1. hexagonal Cu3Ga [P63/mmc], (10-10) facet: r2SCAN (remark: on (10−10), O next to Ga, H to Cu) r2SCAN activation energy for H2O dissociation from the gas phase 0.80 eV, dissociation barrier of adsorbed H2O (r2SCAN) 1.15 eV, r2SCAN transition-state energy for H2O dissociation 0.8 eV